Simulation summary

The complex formed by S substituting for N and Ge substituting for Al (S_N–Ge_Al) in AlN (aluminum nitride) (charge +1, spin 1/2, about Cs symmetry, nucleus: Al with 4 N at 1.87 to 1.90 Å, 3.21 Å from the atom with the most spin, mean of 2 alike) was studied in DD-PBE0 on HSE06 geometries (remark: this charge is never the stable one), where its ²⁷Al CQ equals -1.80 MHz and its net unpaired spin inside the atomic Voronoi polyhedron equals 0.009 electrons.